First-principles data

optB86b-vdW predicts that MnNiH4 [P4/mmm] (remark: doubtful: a reported test of magnetic order or of stability may not show what is said of it) has a net magnetization of 0.43 μB per atom.
r2SCAN gives TiNbCo4 [F-43m] a net magnetization of 0.89 μB per atom.
WC predicts that CoNiCuAl [I-4m2] has a net magnetization of 0.22 μB per atom.
PBE gives AgNdO2 [I4_1/amd] a net magnetization of 0.74 μB per atom.